Q: What does r2SCAN+rVV10 give for tetragonal (P42/nmc) Hf0.5Zr0.5O2 with Sc on 6.25% of the cation sites and compensating vacancies on 1.56% of the O sites (clamped to the polar phase's (111) plane at -2% biaxial strain, in its own lowest orientation, one quasi-random Hf15Zr15Sc2O63 cell) (remark: the tetragonal cell is distorted, and is tetragonal only on average)?
A: The mass density is 8.011 g/cm^3 and the effective polar phonon frequency is 243 1/cm.

Q: What does ωB97M-V//r2SCAN+rVV10 give for TaCl5 adsorbed on bare monoclinic HfO2(-111) (coverage 0.76 per nm², intact) (remark: not checked against measurements)?
A: The adsorption energy E$_{ads}$ (negative = exothermic) is -3.74 eV.

Task: estimate the r2SCAN+rVV10 result for a surface Al atom (bonded to 4 O, and to Cl of the adsorbate; 1.0 Å below the adsorbate-free surface's top heavy atom) beside reacted TiCl4 (split into Cl3Ti (on Al and O) and Cl (on Al)) on clean amorphous Al$_2$O$_3$ (at a coverage of 0.90/nm²) (remark: one small patch, and a learned potential made the glass; other products may be lower).
Answer: shortest Al–O bond length 1.80 Å, d$_{max}$(Al–O) 1.92 Å and Al–Cl bond length to the adsorbate 2.22 Å

Task: estimate the r2SCAN-D4//PBE0-D3(BJ) result for the gas-phase reaction Al(CH3CH(CH2)CH3)2Br → Al(CH3CH(CH2)CH3)(CH3CHCH2)Br + CH3 (remark: not checked against measurements).
Answer: ΔH$_{rxn}$ at 298 K 284.6 kJ mol⁻¹